Calculated properties

We ran transition-state theory on optB88-vdW//r²SCAN+rVV10 on the reaction RuO4 → RuO4* (between the inhibitors) at a full inhibitor layer of aniline (bound by aniline → C6H6N* + ½ H2; 5.4 per nm²), less one molecule per cell, on bare Cu(111) (1.48 nm² cell, gas at 10 Pa) (remark: not checked against measurements; from a constrained structure, not a true saddle; the adsorbed precursor is ionized, so this holds only at about one per cell; the top may be a constrained point on the way into the layer; with estimated vibrations) and found that its lg(r_net / s⁻¹) per site, competing pathways excluded, T = 150 °C is -5.5, its lg(r_net / s⁻¹) per site, competing pathways excluded, T = 250 °C is -4.4 and its lg(r_net / s⁻¹) per site, competing pathways excluded, T = 350 °C is -3.5.
When the etch step (*Ge)SiF3 + F(g) → *Ge• + SiF4(g) (F• breaking the last Si-Ge back bond, from the Si side; once the site has reacted with 2 F2; Ge in place of three of the site's Si neighbours) on Si(100)-(2×1), with one F on each dimer atom (1.18 nm² cell) is calculated with HSE06-D3(BJ)//r²SCAN+rVV10 (remark: not checked against measurements), the energy change of reaction, separated reactants to products after desorption is -4.24 eV, the energy change from the separated reactants to the products as adsorbed, desorption not included is -4.68 eV and the ΔE_des of the gaseous product is 0.44 eV.
When wurtzite ZnO with 16.7% Li and 16.7% Y on the cation sublattice (fully relaxed, single Zn32Li8Y8O48 SQS) is calculated with DFT (r2SCAN) (remark: not checked against measurements), the electromechanical coupling coefficient k_t² is 12.9 %.
When a surface O atom (bonded to Si, and to Si of the adsorbate; 0.4 Å below the adsorbate-free surface's top heavy atom) beside the adsorbed product of the step O-H* + SiMe3(NC4H8) → O-SiMe2(NC4H8)* + CH4 on amorphous SiO2 surface with OH at an areal density of 4.1 nm⁻² (at a coverage of 0.69/nm²) is calculated with r²SCAN+rVV10 (remark: one small patch, and a learned potential made the glass; the surface is metastable, as it has a lower form; the product may have lower forms), the oxygen–silicon bond length is 1.60 Å and the oxygen–silicon bond distance to the adsorbate is 1.64 Å.
We ran hybrid DFT (HSE06) on a F–vacancy defect pair (F_O–V_Ge) in quartz-type germanium(IV) oxide (lowest-energy configuration for each charge state) (remark: the supercell may bias an open shell's anisotropy; its two charges lie on unlike sites or axes; not checked against measurements) and found that its (0/-1) charge transition level above the VBM at -1.5% hydrostatic volume change is 2.999 eV, its (0/-1) charge transition level above the VBM at +1.5% hydrostatic volume change is 3.014 eV, its (0/-1) charge transition level above the VBM at +2% biaxial strain in the (001) plane is 3.020 eV, its defect level E(0/-1) − Ev in the most stable orientation, uniaxially stressed along [100] to -1% strain is 3.014 eV and its defect level E(0/-1) − Ev in the most stable orientation, uniaxially stressed along [100] to +1% strain is 3.002 eV.
We ran transition-state theory on r²SCAN-D4//PBE0-D3(BJ) with Lindemann falloff on the gas-phase reaction Al(CH3CH(CH2)CH3)2(CH3) → AlH(CH3CH(CH2)CH3)(CH3) + CH3C(CH2)CH3 (remark: the same calculation in ωB97M-V missed its lab check on main-group rates; the saddle lies below the separated products) and found that its lg(k/s⁻¹) at 300 °C in 100 Pa of N2 is 4.6.
We ran one-shot HSE06 on r²SCAN+rVV10 orbitals and geometries on a (10-10)-cut slab of B4 (wurtzite, P63mc) ZnO with 6 cationic layers and vacuum on both sides ((2×1) surface cell of 34 Å², 2 HCl adsorbed per side) (remark: not checked against measurements; sensitive to the arrangement of H) and found that its change in ionization potential relative to the bare film (from the bulk VBM, averaged over both surfaces) is 1.36 eV.
We ran transition-state theory on optB88-vdW//r²SCAN+rVV10 on bis(2,4-dimethylpentadienyl)ruthenium adsorbed on a full inhibitor layer of acetic acid (bound by AcOH + NH2* → C2H3O2* + NH3; 4.3 per nm²), less one molecule per cell, on amorphous Si3N4 with surface densities of 4.3 NH2 and 4.3 NH per nm² (1.16 nm² periodic slab, gas held at 10 Pa) (remark: not checked against measurements; one patch of a glass that a learned potential made; the slab has a lower form; with estimated vibrations) and found that its log10 of the equilibrium fractional coverage of the molecular (non-dissociated) precursor state at 250 °C, ignoring its reactions is -5.5.
We ran B3LYP-D4/C-PCM on the first intermediate in the aqueous cleavage of the Si-F bond of Si(OH)3-F by water (helped by NH4⁺) (3 further explicit waters, etchant at 1 mol/L, associative path; at this point: adduct) and found that its Si-F bond distance (bond to the leaving group) is 1.704 Å.
We ran transition-state theory on r²SCAN+rVV10 on the reaction MoO2Cl2 → MoO2Cl* + Cl* at a full inhibitor layer of diethyl sulfide (bound by Et2S → C2H5S* + C2H5*; 2.6 per nm²), less one molecule per cell, on clean molybdenum (110) surface (1.54 nm² periodic slab, gas held at 10 Pa) (remark: not checked against measurements; an upper limit; the reference layer relaxed to a lower form; with estimated vibrations) and found that its lg(r_net / s⁻¹) per site, competing pathways excluded, T = 250 °C is 4.2, its lg(r_net / s⁻¹) per site, competing pathways excluded, T = 400 °C is 4.2 and its lg(r_net / s⁻¹) per site, competing pathways excluded, T = 550 °C is 4.1.
We ran DFT (r2SCAN) on an O atom (bonded to 1 Ga and 3 Zn; 3.76 Å from the defect) at an O vacancy (charge +2; the missing O was bonded to 1 In, 1 Ga and 1 Zn; nearest metals Ga at 2.2 Å, In at 2.3 Å, Zn at 2.3 Å, Zn at 2.7 Å and Zn at 3.2 Å) in a-InGaZnO4 model prepared by cooling at 3 K/ps (remark: such values missed their lab check; a learned potential made the glass) and found that its electric quadrupole coupling constant C_Q of the O-17 nucleus is -3.31 MHz and its electric-field-gradient (EFG) asymmetry η is 0.70.
We ran r²SCAN-D4//PBE0-D3(BJ) on the gas-phase reaction IrCl(PF3)2 → IrCl(PF3) + PF3 (remark: not checked against measurements; spin-orbit coupling is treated only roughly) and found that its ΔH_diss(298 K) of the bond is 284.9 kJ/mol.
We ran hybrid DFT (HSE06) on Mn on Hf's site in monoclinic HfO2 (P21/c) (net spin 3 μB at charge 0 and 4 μB at charge -1) (remark: the host also self-traps holes; such energies were too low in their lab check) and found that its vertical emission energy for radiative hole capture at charge state -1 is 0.72 eV and its vertical optical ionization energy, hole to the valence band, initial charge state 0 is 3.30 eV.
When a vacancy of Al paired with O in place of N at the 180° domain wall on (11-20) in wurtzite AlN (the armchair inversion boundary, charge -2, defect at (0.333, 0.667, 0) and (0.333, 0.667, -0.5) of the non-polar parent's cell, one defect per 107 Å² of wall, wall moving held flat) is calculated with r²SCAN+rVV10 (remark: not checked against measurements), the energy barrier for moving the defect-free domain wall over the same wall area is 2.042 eV.
When the reaction Ru(CO)2* → Ru(CO)* + CO* on Ru(10-11) is calculated with harmonic transition-state theory on r²SCAN+rVV10//rev-vdW-DF2 (remark: the same calculation in rev-vdW-DF2 missed its lab check on barriers), the log10 of the rate constant of the forward reaction in s⁻¹ at 200 °C is 8.7, the log10 of the rate constant of the forward reaction in s⁻¹ at 300 °C is 9.5, the log10 of the rate constant of the forward reaction in s⁻¹ at 400 °C is 10.1 and the log10(k_rev/s⁻¹) at 300 °C, per site at unit coverages is 9.0.
We ran LAK on r²SCAN geometries on a Ga atom (bonded to 5 O; 3.86 Å from the defect) at interstitial H (charge -1; as H on metal; nearest metals Ga at 1.5 Å, Ga at 2.7 Å, Ga at 2.9 Å, Ga at 3.1 Å and Ga at 3.4 Å) in amorphous Ga2O3 (a-Ga2O3) (remark: such values missed their lab check; a learned potential made the glass; usually not the lowest form at this charge) and found that its ⁷¹Ga QCC (C_Q) is -10.6 MHz.
We ran LDA on PBEsol geometries on Rh80P20 (amorphous) (structure obtained by quenching the liquid) (remark: a learned potential made the glass) and found that its density of states at the Fermi energy N(EF) is 1.2 states/(eV atom).
When the reaction Zr-O + H2 → Zr-H + H-O of one molecule with one Zr-O bond in non-crystalline ZrO2 (one site chosen for a low-lying TS, d(Zr–O) = 2.01 Å, ∠Zr–O–Zr = 150°, 7 O on the attacked Zr, 2 Zr on the leaving O) is calculated with transition-state theory on r²SCAN+rVV10 (remark: not checked against measurements; a learned potential made the glass; other bonds change too; the attacked bond doesn't fully break; no tunnelling or back reaction), the log10 of the attempt frequency in s⁻¹ at 25 °C, including the zero-point energy factor is 12.6, the log10 of the attempt frequency in s⁻¹ at 400 °C, including the zero-point energy factor is 12.3 and the log10 of the attempt frequency in s⁻¹ at 900 °C, including the zero-point energy factor is 12.0.
We ran DFT-PBEsol on an interstitial B atom (B_i) in hcp cobalt metal (most stable configuration on the diffusion path) (remark: the same calculation in RPBE missed its lab check) and found that its Ω_rel is 7.5 Å^3.
We ran RPBE//rev-vdW-DF2 on the (10-10) surface of NbSi2 (P6422) (outer planes as cut: Si/Si2/Nb/Si2 at depths of 0.0/0.7/1.3/2.0 Å) (remark: not checked against measurements) and found that its workfunction is 4.57 eV. Measurements on NbSi2 (P6222) find a work function of 4.34 eV.
When an O atom (bonded to 1 In and 3 Zn; 2.62 Å from the defect) at an O vacancy (charge +2; the missing O was bonded to 2 In and 2 Zn; nearest metals In at 2.1 Å, Zn at 2.6 Å, Zn at 2.6 Å, In at 2.7 Å and Zn at 3.2 Å) in amorphous indium-zinc oxide (1:3 In:Zn) is calculated with LAK on r²SCAN geometries (remark: such values missed their lab check; a learned potential made the glass; includes a lasting rearrangement of the glass), the electric quadrupole coupling constant C_Q of the O-17 nucleus is 2.53 MHz.
When gaseous acnac (name: the neutral radical of the 4-methylamino-3-penten-2-onato ligand) is calculated with ωB97X-D3(BJ), the shortest bond distance r(C–H) is 1.094 Å, the largest bond distance r(C–H) is 1.105 Å, the shortest bond distance r(C–N) is 1.310 Å, the largest bond distance r(C–N) is 1.447 Å, the shortest C–C bond distance is 1.430 Å and the length of the longest carbon–carbon bond is 1.518 Å.
We ran G0W0 from r²SCAN + r²SCAN+rVV10 relaxation energies on an In atom occupying a Mo lattice site (In_Mo) in 2H-moly disulfide (remark: a lower state may be missing; not converged with the cell's size; not checked against measurements) and found that its transition level ε(-2/-1) measured from the VBM is 0.93 eV.
When a Sn atom (in C4H12N2Sn; bonded to 2 N, and to 4 W of the surface) of reacted Sn(NMe2)4 (split into C4H12N2Sn (on W) and 2 × C2H6N (on W)) on bare W(110) (coverage 0.88 per nm²) is calculated with RPBE ΔSCF on r²SCAN+rVV10 geometries (remark: not checked against measurements; other products may be lower), the core-level Sn 3d5/2 binding-energy shift (relative to Sn bonded to 4 N in gaseous Sn(NMe2)4, after adding the adsorbate-free surface's work function) is -1.45 eV.